Calculated properties

CaSnF6 in Fm-3m by GGA-PBEsol => volume 18.8 Å³/atom
tetragonal AuPd5 in P4/mmm, tetragonal by EAM (force field) => volume 15.1 Å³/atom
tetragonal NbPt6Sn in P4/mmm, tetragonal by TM => volume 15.8 Å³/atom
triclinic Au2Nb3V in P1, triclinic by GGA-PBEsol => volume 16.5 Å³/atom